First-principles data

| compound | case | functional | remark | result |
|---|---|---|---|---|
| interstitial boron near the interface between amorphous Al2O3 and the underlying amorphous InGaZn4O7 | d = 1.2 Å from interface 1 into a-InGaZn4O7, bonding: 3 O (q = +3), 3 O (q = +1) | HSE | one site in one model; its depth differs with its charge | total spin magnetization in charge state +2 1 Bohr magnetons; minimum bond length at the B atom (B–O bond), charge state +2 1.332 Å; Q(B) from IAO analysis, charge state +2 0.33 e; maximum Hirshfeld spin moment on a single atom (B), charge state +2 0.52 Bohr magnetons |
| near-interface V_S–N defect in an a-Al2O3/ML MoS2 stack | 1.5 Å inside the MoS2 monolayer, measured from interface 1 | HSE06+D3(BJ) | one site in one model | total spin magnetization in charge state +1 0.00 Bohr magnetons; minimum bond length at the N atom (N–Mo bond), charge state +1 1.962 Å; Q(N) from IAO analysis, charge state +1 -0.57 e |
| Si dangling bond (backed by two O and one Si) with added O near the interface of SiO2 on Si(001) (model 2) | within non-crystalline SiO2, 0.9 Å from interface no. 1 | HSE | one site in one model; the passivant also bonds to other atoms | total spin magnetization in charge state +1 0.00 Bohr magnetons; minimum bond length at the O atom (O–Si bond), charge state +1 1.686 Å; Q(O) from IAO analysis, charge state +1 -0.86 e |
| N-on-O substitutional defect near the amorphous SiO2/amorphous InGaZnO4 heterointerface | distance to interface 1 = 2.5 Å, in a-InGaZnO4, nearest neighbors 1 × Ga, 1 × In, 1 × Zn | HSE | one site in one model | total spin magnetization in charge state 0 1 Bohr magnetons; minimum bond length at the N atom (N–Ga bond), charge state 0 1.911 Å; Q(N) from IAO analysis, charge state 0 -0.66 e; maximum Hirshfeld spin moment on a single atom (N), charge state 0 0.81 Bohr magnetons |
| Ga_As defect near the interface between Al2O3 and As-terminated GaAs(001) | 1.5 Å into the GaAs from interface 2, the lower As-terminated (001) face of GaAs against Al2O3, at a site bonded to 1 Al + 1 As + 2 Ga | HSE | one site in one model | total spin magnetization in charge state -1 1 Bohr magnetons; minimum bond length at the Ga atom (Ga–Al bond), charge state -1 2.508 Å; Q(Ga) from IAO analysis, charge state -1 -0.24 e; maximum Hirshfeld spin moment on a single atom (Ga), charge state -1 0.24 Bohr magnetons |
| a Ga vacancy near the interface of pseudomorphic Al0.25Ga0.75N on GaN(0001) | 1.6 Å into the Al0.25Ga0.75N from interface 1, the Ga face, (0001), of GaN against Al0.25Ga0.75N, at a site bonded to 4 N | HSE | one site in one model | total spin magnetization in charge state 0 3 Bohr magnetons; closest N–N distance across the vacancy at charge 0 3.44 Å; maximum Hirshfeld spin moment on a single atom (N), charge state 0 0.62 Bohr magnetons |
| an As dangling bond (backed by two Ga and one In) with added Cl near the interface of Al2O3 on In0.5Ga0.5As(110) | 0.6 Å into the In0.5Ga0.5As from interface 1, the upper (110) face of In0.5Ga0.5As against Al2O3 | HSE | one site in one model; the passivant doesn't stay bonded at the defect; the defect moves or rebonds away from this site | total spin magnetization in charge state 0 0.00 Bohr magnetons; minimum bond length at the Cl atom (Cl–Al bond), charge state 0 2.256 Å; Q(Cl) from IAO analysis, charge state 0 -0.23 e |
| Sn on Si's site near the interface of pseudomorphic Si0.75Ge0.25 on Si(001) | d = 2.0 Å into Si from interface 1, 4 bonded Si neighbours | HSE | one site in one model | total spin magnetization in charge state 0 0.00 Bohr magnetons; minimum bond length at the Sn atom (Sn–Si bond), charge state 0 2.531 Å; Q(Sn) from IAO analysis, charge state 0 0.14 e |
| regular Si atom (as a self-trapping site) near the interface of amorphous HfO2 on amorphous SiO2 | layer: amorphous SiO2, distance from interface 1: 2.9 Å, bonded atoms: 4 O | HSE | one site in one model | total spin magnetization in charge state -1 1 Bohr magnetons; maximum Hirshfeld spin moment on a single atom (Si), charge state -1 0.63 Bohr magnetons |
| silicon vacancy (V_Si) in the vicinity of the Si(001)-Si2N2O interface | 0.9 Å into Si from interface 1, site bonded to 2 N and 2 Si | HSE | one site in one model; the carrier is trapped on other atoms nearby; its rebonding leaves an atom further out short of a bond | total spin magnetization in charge state -1 1 Bohr magnetons; smallest N-Si spacing across the vacancy for defect charge -1 1.78 Å; maximum Hirshfeld spin moment on a single atom (Si), charge state -1 0.35 Bohr magnetons |
| P vacancy with added H near the interface of Al2O3 on In-terminated InP(001) | 2.0 Å into the InP from interface 1, its upper cation-terminated (001) face against Al2O3 | HSE | one site in one model | total spin magnetization in charge state 0 0.00 Bohr magnetons; minimum bond length at the H atom (H–In bond), charge state 0 1.738 Å; Q(H) from IAO analysis, charge state 0 -0.16 e |
| interfacial As dangling bond backed by three Ga, with F added, in HfO2/GaAs(110) | lower GaAs (110) face against HfO2, interface 2, 1.1 Å into GaAs | HSE | one site in one model; the passivant doesn't stay bonded at the defect; the defect moves or rebonds away from this site; its depth differs with its charge | total spin magnetization in charge state -2 0.00 Bohr magnetons; minimum bond length at the F atom (F–Hf bond), charge state -2 2.076 Å; Q(F) from IAO analysis, charge state -2 -0.52 e |
| interstitial oxygen near the interface between amorphous HfO2 and the underlying amorphous InGa3Zn2O8 | 0.4 Å into the amorphous InGa3Zn2O8 from interface 2, bonded to 1 Ga + 1 Hf + 1 O at charge 0, bonded to 1 Ga + 2 Hf + 1 Zn at charge -2 | HSE | one site in one model | total spin magnetization in charge state -1 1 Bohr magnetons; minimum bond length at the O atom (O–Ga bond), charge state -1 1.855 Å; Q(O) from IAO analysis, charge state -1 -0.57 e; maximum Hirshfeld spin moment on a single atom (O), charge state -1 0.50 Bohr magnetons |
| C on O's site with added H near the interface of amorphous Al2O3 on β-Ga2O3(-201) | interface 1, 3.4 Å deep in β-Ga2O3 | HSE | one site in one model | total spin magnetization in charge state -1 0.00 Bohr magnetons |
| interstitial H near the interface of Hf0.5Zr0.5O2/SiO2 on Si(001) | 3.1 Å into the amorphous Hf0.5Zr0.5O2 from interface 2, the first interface of SiO2 with Hf0.5Zr0.5O2, bonded to 1 O at charge +1, bonded to 2 Hf + 1 Zr at charge -1 | HSE | one site in one model | total spin magnetization in charge state +1 0.00 Bohr magnetons; minimum bond length at the H atom (H–O bond), charge state +1 0.975 Å; Q(H) from IAO analysis, charge state +1 0.37 e |
| single F atom on freestanding graphene with one N-substituted nanopore (six-carbon ring removed, all 6 rim C atoms replaced) | at the point of landing | HSE06-D3(BJ) on r2SCAN+rVV10 geometries | - | total magnetic moment μ_tot (spin contribution) 1 Bohr magnetons |